First-principles data

An H atom (neighbours Ga at 1.55 Å (which has 3 O); nearest O at 2.71 and 2.74 Å) at interstitial H (charge -1; as H on metal; nearest metals Ga at 1.6 Å, Zn at 3.0 Å, In at 3.0 Å, Zn at 3.1 Å and Ga at 3.2 Å) in a-InGaZnO₄ obtained at a quenching rate of 270 K ps⁻¹ was studied in r²SCAN (remark: such values missed their lab check, which had only other elements; a learned potential made the glass; usually not the lowest form at this charge; includes a lasting rearrangement of the glass), where its quadrupole coupling C_Q of ²H equals 0.079 MHz and its field-gradient asymmetry η equals 0.04.